{"formula": "gaseous Si(CH2SiMe3)F3⁻", "case": "doublet, anion of: trifluoro(trimethylsilylmethyl)silane", "xc": "ωB97X-D3(BJ)", "remark": "the ion is at best metastable", "largest F-Si-F angle (at the central atom) [degrees]": 165}